Calculated properties

C on O's site next to Ge on Ga's site in beta-Ga2O3 [C2/m] (charge 0, spin 1/2, on the Ga site with 4 O at a mean 1.84 Å and the O site with 3 Ga at a mean 1.87 Å, about C1 symmetry, nucleus: Ge with 3 O at 1.79 to 1.81 Å and 1 C at 1.83 Å, part of the defect, 1.83 Å from the atom with the most spin) was studied in DFT-HSE06, where its e²qQ/h of ⁷³Ge equals 65.1 MHz, its electric field gradient asymmetry parameter equals 0.32, its spin density integrated over the atom's Voronoi cell equals 0.022 electrons, its spin-up minus spin-down s occupation in the atom's PAW sphere equals -0.008 electrons, its p-orbital spin population in the atom's PAW sphere equals -0.001 electrons and its atomic d spin population ρ<sub>d</sub> (PAW sphere) equals 0.014 electrons. [CrO<sub>2</sub>(C<sub>2</sub>O<sub>4</sub>)(H<sub>2</sub>O)] (solvent: water) (distorted trigonal bipyramidal, singlet, ligand bound by 2 carboxyl O; ligand, in any protonation state: oxalate) was studied in B3LYP-D4/C-PCM with no outer waters, where its minimum Cr–O_carboxyl bond distance equals 1.878 Å, its Cr–O(ligand carboxyl) bond length (max.) equals 1.897 Å, its bond distance between chromium and the oxo oxygen equals 1.558 Å and its length of the Cr–O(aqua) bond equals 2.035 Å. Sn on Ga's site next to a vacancy of Ga in wurtzite GaN [P63mc] (charge +1, spin 3/2, about Cs symmetry, nucleus: N with 3 Ga at 1.93 to 1.95 Å, 3.63 Å from the atom with the most spin) was studied in DFT-HSE06 (remark: the ground state is unsure), where its p-orbital spin population in the atom's PAW sphere equals 0.542 electrons. gaseous InC15H34NO, the monomer of In2(C7H16NO)2(tBu)4 (C7H16NO has SMILES CC(C)(C)NCCC[O-]) (from the crystal with space group C2/c, 4 formula units per primitive cell, hypothetical packing copied from the Ga analogue, an ordered model of a disordered crystal) was studied in rev-vdW-DF2, where its permanent electric dipole moment (μ) equals 5.34 D. An O atom (bonded to 1 Ga and 2 Zn; 3.44 Å from the defect) at interstitial H (charge -1; as H on metal; nearest metals Zn at 1.7 Å, Ga at 1.7 Å, Zn at 2.5 Å, Zn at 2.9 Å and Zn at 3.1 Å) in amorphous In-Ga-Zn oxide (In:Ga:Zn = 1:3:6) was studied in HSE06 on r²SCAN geometries (remark: such values missed their lab check; a learned potential made the glass; usually not the lowest form at this charge; the sign means little, as η is near 1), where its C_Q (e²qQ/h) of ¹⁷O equals -2.91 MHz. Within DFT-r2SCAN, a Ga atom (with a share of the trapped electrons; neighbours O at 1.83, 1.91 and 1.91 Å; nearest metal Ga at 2.52 Å; 1.5 Å from the defect) at an O vacancy with one H 2.8 Å away (charge -1; as H on metal; the missing O was bonded to 3 Ga; the metals nearest to the vacant site are Ga at 1.5 Å, Ga at 1.6 Å, Ga at 2.5 Å, Zn at 3.3 Å and Zn at 3.7 Å) in amorphous Ga-Zn oxide (Ga:Zn = 1:2) (remark: not checked against measurements; a learned potential made the glass; metals trap two of the electrons, and in HSE06 such forms are almost never as stable as charge +1; without the cell's charged background, about 0.2 eV higher per unit of positive charge; with the core hole its sign may differ) is found to have an initial-state Ga 1s core-level binding energy shift relative to the Ga average in the defect-free film of -0.01 eV and a ΔE<sub>B</sub>(Ga 1s, initial state) with respect to the same site in the defect-free cell of -0.32 eV. Tantalum replacing titanium (TaTi) in rutile TiO<sub>2</sub> [#136] (charge 0, spin 1/2, about C2v symmetry, nucleus: Ti with 6 O at 2.00 to 2.03 Å, with the most spin) was studied in DD-PBE0 on HSE06 geometries (remark: the defect's images may have set the spin's place), where its spin density integrated over the atom's Voronoi cell equals 0.580 electrons. Within DFT-r2SCAN, an O atom (bonded to 3 Ga; 2.91 Å from the defect) at an O vacancy holding one H (charge +1; as H on metal; the missing O was bonded to 1 In and 2 Ga; nearest metals Ga at 1.6 Å, Ga at 2.0 Å, In at 2.5 Å, Ga at 3.3 Å and Ga at 3.6 Å) in amorphous In-Ga-O with In:Ga = 1:5 (remark: not checked against measurements; a learned potential made the glass; without the cell's charged background, about 0.2 eV higher per unit of positive charge; with the core hole its sign may differ) is found to have an initial-state O 1s core-level binding energy shift relative to the O average in the defect-free film of -0.34 eV and a ΔE<sub>B</sub>(O 1s, initial state) with respect to the same site in the defect-free cell of 0.11 eV. Within r²SCAN ΔSCF on r²SCAN+rVV10 geometries, an N atom (in C2H6N; bonded to 2 C, and to 2 Mo of the surface) of reacted Ta(NMe2)5 (split into C8H24N4Ta (on Mo) and C2H6N (on Mo)) on adsorbate-free Mo(110) (surface coverage 0.89 nm⁻²) (remark: not checked against measurements; other products may be lower) is found to have a core-level N 1s binding-energy shift (relative to N bonded to 2 C and Ta in gaseous Ta(NMe2)5, a mean over 5 such atoms, after adding the adsorbate-free surface's work function) of 0.22 eV, an initial-state part of the N 1s shift (relative to N bonded to 2 C and Ta in gaseous Ta(NMe2)5, a mean over 5 such atoms, after adding the adsorbate-free surface's work function) of 2.36 eV and a final-state (screening) part of the N 1s shift (relative to N bonded to 2 C and Ta in gaseous Ta(NMe2)5, a mean over 5 such atoms, after adding the adsorbate-free surface's work function) of -2.14 eV. Within r²SCAN+rVV10, a regular Si-Ge bond near the interface of SiO2 on Ge(001) (0.2 Å into the amorphous SiO2 from interface 2, total charge 0, reaction: Si-Ge + HF → Si-F + H-Ge) (remark: one path at one site in one model; an end point may not be fully relaxed; the path dips below its start; not checked against measurements) is found to have a ΔE<sub>IS</sub> vs. neutral site + HF(g) of -0.38 eV. The reaction Cl* + AlMe2* → AlMe2Cl (ligand's removal by a reducing agent's fragment; following AlMe2Cl → AlMe2* + Cl*; the grafted Al is bonded to three Cu of the surface) on adsorbate-free Cu(111) (0.88 nm² slab cell) was studied in r²SCAN+rVV10 (remark: not checked against measurements; no saddle was found), where its energy barrier measured from the start of the path equals 0.00 eV and its ΔE‡_overall, largest rise from any state to a subsequent one, desorption step included equals 1.32 eV. TS4 of Si-Ge bond breaking in SiF<sub>3</sub>-Ge(SiH<sub>3</sub>)<sub>3</sub> (SiGe cluster model) by the OH⁻ anion in water (3 further explicit waters, etchant at 1 mol/L, associative path; at this point: H transfer) was studied in ωB97M-V/SMD//B3LYP-D4, where its IAO atomic charge at the Si centre equals 2.02 e and its leaving-germanium IAO charge equals -0.60 e. Within r²SCAN+rVV10, the removal of one surface atom as NO(g) on O-exchanged, initially bare NbN(100) (10.3 N nm⁻² replaced) (lateral cell area of 0.78 nm²) (remark: not checked against measurements; a rebuilt layer, which a real surface needn't reach; an upper bound; r2SCAN+rVV10's magnetism here may be an artefact) is found to have an energy cost of removal at the easiest site found, with any ligands abstracted from the surface of 9.86 eV. Within LAK ΔSCF on r²SCAN geometries, an O atom (neighbours In at 2.07 Å (which has 5 O), In at 2.10 Å (5 O), In at 2.12 Å (6 O), Zn at 2.19 Å (4 O)) in amorphous In-Zn-O with In:Zn = 5:1 (quenched, defect-free, sample ID 4) (remark: not checked against measurements; a learned potential made the glass) is found to have an oxygen 1s core-level binding energy minus its mean value in the film without defects of 0.40 eV. V_O plus 2 N replacing 2 neighboring O, near the a-HfO<sub>2</sub>/a-In<sub>2</sub>O<sub>3</sub> heterointerface (distance from interface 1 into the amorphous In<sub>2</sub>O<sub>3</sub>: 2.4 Å) was studied in TASK (remark: one site in one model; one charge is only metastable; the defect moves or rebonds away from this site; a nearby site is lower; a lower state of another sort isn't counted; an unsure charge correction; the same calculation in HSE06 missed its lab check), where its thermodynamic transition level ε(+5/+4) relative to the valence band maximum of amorphous In<sub>2</sub>O<sub>3</sub> equals 3.81 eV. Within r²SCAN on HSE06 geometries, a complex of germanium replacing aluminum and zinc replacing aluminum (GeAl–ZnAl) in alpha-Al<sub>2</sub>O<sub>3</sub> [#167] (charge -1, spin 1/2, about C3 symmetry, nucleus: Zn with 6 O at 1.93 to 2.22 Å, part of the defect, 2.8 Å from the atom with the most spin) (remark: this charge is never the stable one; the isotropic part lacks core polarization) is found to have an isotropic part of the zinc-67 hyperfine coupling of -1.14 MHz and an axial component (A∥ − A<sub>iso</sub>)/2 of the ⁶⁷Zn hyperfine tensor of 0.09 MHz.